the reaction CCN* → C2* + N* on Ru(0001)
functional: optB88-vdW//rev-vdW-DF2
remark: not checked against measurements
reaction energy (each species adsorbed separately): -0.75 eV

the reaction COOH* → CO2* + H* on Mo/N-terminated β-Mo2N(001)
functional: rev-vdW-DF2
remark: not checked against measurements
reaction energy (each species adsorbed separately): -0.79 eV

hydroxylated monoclinic HfO2(001), with 7.6 bridging OH per nm², reaction O-H* + O-Hf(NEtMe)3* → (O)2Hf(NEtMe)2* + HNEtMe (later ligand exchange; following O-H* + Hf(NEtMe)4 → O-Hf(NEtMe)3* + HNEtMe; the grafted Hf is bonded to two O and one OH of the surface), 1.06 nm² cell
functional: r²SCAN+rVV10
remark: not checked against measurements
reaction energy (to the separated products): 0.51 eV
reaction energy (to the separated products, at the best site found): 0.43 eV
reaction energy (to the adsorbed products, before desorption): -0.76 eV
desorption energy of the gaseous product: 1.27 eV

bare C54-TiSi2(001), etch step CCl4(g) → CCl (on 2 Si and 1 Ti) + Cl (on 1 Si and 1 Ti) + 2 Cl (each on 1 Ti) (CCl4 breaking its C-Cl bond), 1.57 nm² cell
functional: RPBE//r²SCAN+rVV10
remark: not checked against measurements; the surface is metastable, as it has a lower form
reaction energy (from the separated reactants to the product): -6.44 eV

TiN(111) capped by 1 ML O in the next-layer N positions, with one in three O bearing H, reaction O-H* + Mo(MeCp)(CO)2(NO) → O-Mo(CO)2(NO)* + MeCpH (Mo(MeCp)(CO)2(NO) = dicarbonyl(methylcyclopentadienyl)(nitrosyl)molybdenum), 0.93 nm² cell
functional: rev-vdW-DF2//r²SCAN+rVV10
remark: not checked against measurements; the gaseous product is hardly bound there
reaction energy (from the separated reactants to the adsorbed products): 0.05 eV

reaction MoHCp(CO)* → MoCp(CO)* + H* on Mo(110)
functional: optB88-vdW//rev-vdW-DF2
remark: this method puts whole depositions too far uphill; close to its periodic image, so may depend on the cell's size
reaction energy (each species adsorbed separately): 0.27 eV

reaction Al(CH3)3* → Al(CH3)2* + CH3* on Al/Ni-terminated NiAl(110) precovered with 7.5 Cl per nm², 0.94 nm² cell
functional: RPBE//rev-vdW-DF2
remark: this method puts whole depositions too far uphill; the layer rearranges into a higher form than its reference, and a lower one may exist
reaction energy (each species adsorbed separately): 0.14 eV

amorphous Si3N4 with 4.3 NH2 and 4.3 NH per nm², carrying the product of Mo(PhEt)2 → Mo(PhEt)* + PhEt, reaction Mo(PhEt)* + H2 → Mo(H2)* + PhEt (with further changes of bonds, with the co-reactant's H-H bond parted), 1.16 nm² cell
functional: HSE06-D3(BJ)//r²SCAN+rVV10
remark: not checked against measurements; its edge-sharing tetrahedra may be unusually reactive; one patch of a glass that a learned potential made; other bonds change too; the precursor's own reaction is doubtful; the slab has a lower form
reaction energy (from the separated reactants to the adsorbed products): 0.31 eV
reaction energy (from the separated reactants to the separated products): 0.93 eV
desorption energy of the gaseous product: 0.62 eV

CHC(O)CF2O(a) → CHC(O)CFO(a) + F(a) on the Cu(111) facet
functional: rev-vdW-DF2
remark: not checked against measurements
reaction energy (each species adsorbed separately): -0.45 eV

WOF4* + AlH2* → WOF3* + AlH2F* on W(110)
functional: r²SCAN+rVV10//rev-vdW-DF2
remark: this method puts whole depositions too far uphill
reaction energy (each species adsorbed separately): -1.84 eV

a-Si2N2O (NH2: 1.7 nm⁻², OH: 3.4 nm⁻², NH: 3.4 nm⁻²), reaction O-H* + B2H6 → O-BH2* + BH3* + H2 (with further changes of bonds), 1.18 nm² cell
functional: optB88-vdW//r²SCAN+rVV10
remark: not checked against measurements; its edge-sharing tetrahedra may be unusually reactive; one patch of a glass that a learned potential made; other bonds change too; the slab has a lower form
reaction energy (from the separated reactants to the separated products): -0.60 eV

(2×1)-reconstructed Si(100) carrying one Cl on every dimer atom, etch step (*Ge)SiCl3 → *GeCl + SiCl2(g) (SiCl2 leaving; once the site has reacted with 2 Cl2; Ge in place of two of the site's Si neighbours), 1.18 nm² cell
functional: RPBE//r²SCAN+rVV10
remark: not checked against measurements; includes the strain of a crowded layer
reaction energy (to the adsorbed products, before desorption): 0.38 eV

surface step CCC* ⟶ C2* + C* on the silicon-terminated (112) facet of tetragonal MoSi2
functional: r²SCAN+rVV10//rev-vdW-DF2
remark: not checked against measurements; the surface itself rearranges
reaction energy (each species adsorbed separately): 1.32 eV

reaction Ni(acac)2* + H* → Ni(acac)* + Hacac* on Ni/Si-terminated NiSi(111), Hacac: acetylacetone (enol), acac: acetylacetonate
functional: rev-vdW-DF2
remark: this method puts whole depositions too far uphill; an adsorbed state has a lower form, perhaps behind a barrier
reaction energy (each species adsorbed separately): -1.57 eV

cyclo[C(CH2CH3)CH2CH2CH2CH]* + * → cyclo[C(CH2CH3)CH2CH2CHCH]* + H* over Ir(111)
functional: optB88-vdW//rev-vdW-DF2
remark: not checked against measurements
reaction energy (each species adsorbed separately): -0.22 eV

CH3CH2CH2CH2(a) → CH3CH2CH2CH(a) + H(a) on the Pt(111) facet
functional: r²SCAN+rVV10//rev-vdW-DF2
remark: not checked against measurements
reaction energy (each species adsorbed separately): -0.10 eV

reaction TaNF* → TaN* + F* on N-terminated ε-TaN(10-11)
functional: rev-vdW-DF2
remark: this method puts whole depositions too far uphill
reaction energy (each species adsorbed separately): 0.31 eV

amorphous MoO3 with 4.1 OH per nm² (a model of molybdenum's native oxide), reaction Hf(NMe2)4 → Hf(NMe2)3* + NMe2* (Hf(NMe2)4 = tetrakis(dimethylamido)hafnium) at a full inhibitor layer of butanethiol (bound by BuSH + OH* → C4H9S* + H2O; 4.1 per nm²), less one molecule per cell,, 1.46 nm² cell
functional: HSE06-D3(BJ)//r²SCAN+rVV10
remark: not checked against measurements; in the adsorbed product the ligand only bridges to the surface; one patch of a glass that a learned potential made
reaction energy (from the separated reactants to the adsorbed products): -0.43 eV

amorphous SiO2 with 4.1 OH per nm², reaction [C4H9O3P]H* + HfCp(NMe2)3 → [C4H9O3P]Hf(C5H5)(NMe2)2* + HNMe2 (HfCp(NMe2)3 = (cyclopentadienyl)tris(dimethylamido)hafnium) at a full inhibitor layer of butylphosphonic acid (bound by BuPO3H2 + OH* → PC4H10O3* + H2O; 3.4 per nm²), 1.45 nm² cell
functional: r²SCAN+rVV10
remark: not checked against measurements; one patch of a glass that a learned potential made; the slab has a lower form
reaction energy (from the separated reactants to the adsorbed products): -2.02 eV
reaction energy (from the separated reactants to the separated products): -1.52 eV

reaction NbH2(Cp)* → NbH(Cp)* + H* on Si-terminated NbSi2(10-12)
functional: rev-vdW-DF2
remark: this method puts whole depositions too far uphill; the surface itself rearranges
reaction energy (each species adsorbed separately): -0.22 eV

bond-breaking step that turns adsorbed AlH3Br into adsorbed AlH2Br plus hydrogen adatom on Al/Sc-terminated Al3Sc(111)
functional: rev-vdW-DF2
remark: this method puts whole depositions too far uphill
reaction energy (each species adsorbed separately): -0.45 eV

hydroxylated (111) surface of bixbyite-type Y2O3, bearing 3.1 bridging OH groups per square nanometre, reaction OH* + aniline → NHPh* + H2O (surface group's replacement), 1.94 nm² cell
functional: ωB97M-V//r²SCAN+rVV10
remark: not checked against measurements; the product isn't quite the equation's
reaction energy (from the separated reactants to the separated products): 0.72 eV
reaction energy (from the separated reactants to the adsorbed products, before desorption): -0.63 eV
desorption energy of the gaseous product: 1.35 eV

reaction Ni(EtCp)2* → Ni(cyclo[C(CHCH3)CHCHCHCH])(EtCp)* + H* on Si-terminated NiSi2(111)
functional: RPBE//rev-vdW-DF2
remark: this method puts whole depositions too far uphill
reaction energy (each species adsorbed separately): 0.33 eV

a-Al2O3 slab with 7.2 surface OH per nm², reaction OctSH → C8H17S* + H* (by S-H scission; OctSH = 1-octanethiol), 2.22 nm² cell
functional: HSE06-D3(BJ)//r²SCAN+rVV10
remark: not checked against measurements; one patch of a glass that a learned potential made; the slab has a lower form
reaction energy (from the separated reactants to the adsorbed products): -0.87 eV